| Crystal | Space group | Theory | Result |
|---|---|---|---|
| monoclinic Mn<sub>3</sub>OF<sub>8</sub> | Cc | r2SCAN+U shifted to the HSE06 gap | long-wavelength limit of the optical refractive index n<sub>∞</sub> 1.92; clamped-ion dielectric permittivity ε(∞) 3.70; index of refraction at 589 nm 2.11; optical anisotropy Δn in the long-wavelength limit 0.138; birefringence at a wavelength of 589 nm 0.159; direct absorption onset at α = 1 μm⁻¹ 2.54 eV |
| monoclinic Ce<sub>4</sub>Sn<sub>3</sub>Si | Pm | r2SCAN | n(Ce 5d) per atom summed over filled states 2.2; DOS-weighted average of E − E<sub>F</sub> over occupied Ce 5d states -1.69 eV; n(Ce 4f) per atom summed over filled states 1.1; DOS-weighted average of E − E<sub>F</sub> over occupied Ce 4f states -0.42 eV; n(Sn 5s) per atom summed over filled states 1.3; DOS-weighted average of E − E<sub>F</sub> over occupied Sn 5s states -7.34 eV |
| HgAl2Te4 | I-4 | r2SCAN+rVV10 | effective mass of electrons 0.29 m_e |
| TiPt6Sb | P4/mmm | r2SCAN | ⟨V<sub>Bader</sub>⟩(Ti) 8.7 Å^3; ⟨V<sub>Bader</sub>⟩(Pt) 17.1 Å^3; ⟨V<sub>Bader</sub>⟩(Sb) 15.7 Å^3 |
| triclinic C<sub>16</sub>H<sub>13</sub>ClO<sub>3</sub>S | P-1 | r2SCAN+rVV10 shifted to the HSE06 gap | refractive index at 589 nm in a direction 40° from the a axis 1.69; real part of the refractive index at 589 nm with the electric field 50° off the b axis 1.82; refractive index n for 589 nm light polarised at 41° to the c axis 2.02 |
| monoclinic Fe<sub>3</sub>Ir<sub>8</sub> | C2/m | r2SCAN | avg. Bader charge (Fe) 0.82 e; avg. Bader charge (Ir) -0.31 e |
| monoclinic NiRhCu | P2<sub>1</sub>/m | r2SCAN | resistivity–mean free path product along the worst axis 9.44 ×10⁻¹⁶ Ω m²; spin polarization of the current 6 % |
| triclinic C<sub>10</sub>H<sub>16</sub>Cl<sub>4</sub>N<sub>6</sub>Pd | P-1 | r2SCAN+rVV10 | ⟨V<sub>Bader</sub>⟩(Pd) 21.2 Å^3; ⟨V<sub>Bader</sub>⟩(C) 9.3 Å^3; ⟨V<sub>Bader</sub>⟩(N) 15.0 Å^3; ⟨V<sub>Bader</sub>⟩(H) 4.2 Å^3; ⟨V<sub>Bader</sub>⟩(Cl) 29.8 Å^3 |
| orthorhombic Hg<sub>2</sub>In<sub>2</sub>ClF | Pmc2<sub>1</sub> | r2SCAN+rVV10 | hyperbolic bandwidth 0.15 eV; average imaginary part of the interband relative permittivity (800–2500 nm) 8.1 |
| cubic Mg<sub>7</sub>Zr | Fm-3m | r2SCAN | magnetic polarization J 0.080 T; Fermi-level spin polarization -62 % |
| tetragonal YFeGa<sub>5</sub> | P4/mmm | r2SCAN | N_4d(E<sub>F</sub>) of Y in states/(eV·Y atom) 0.29; N_3d(E<sub>F</sub>) of Fe in states/(eV·Fe atom) 0.49; N_4s(E<sub>F</sub>) of Ga in states/(eV·Ga atom) 0.028; N_4p(E<sub>F</sub>) of Ga in states/(eV·Ga atom) 0.15 |
| tetragonal NaMoCl<sub>6</sub> | P4<sub>2</sub>/m | r2SCAN+U+rVV10 | splitting between the top valence band and the next same-spin band 0.00 eV |